First-principles data

When NaSi [#15] (ion: Na, by: vacancy, directions: 1) is calculated with a learned potential (on structures that it relaxed and DFT didn't), the Na vacancy migration barrier along the lowest-energy path (machine-learning potential) is 0.25 eV.